Crystal	System	Functional	Remark	Result
bare (0001) face of low quartz (SiO2) terminated by siloxane groups	reaction Ta(NMe2)5 → Ta(NMe2)4* + NMe2* (dissociative adsorption), lateral cell size 1.44 nm²	rev-vdW-DF2//r²SCAN+rVV10	r2SCAN+rVV10 missed its lab check on barriers; may be largely strain	energy barrier relative to the adsorbed reactants 3.40 eV; transition-state energy relative to the separated reactants 2.78 eV; overall activation energy (maximum energy increase from any state to any later state) 3.40 eV
Ge(100)(2×1) with two H atoms per dimer (one on each Ge)	etch step (*Ge)Ge(OH)3 + HF(g) → *GeH + GeF(OH)3(g) (HF breaking the last Ge-Ge back bond; once the site has reacted with 2 H2O), 1.28 nm² slab model	RPBE//r²SCAN+rVV10	r2SCAN+rVV10 missed its lab check on barriers	activation barrier relative to the adsorbed reactants 1.86 eV; transition-state energy relative to the separated reactants 1.59 eV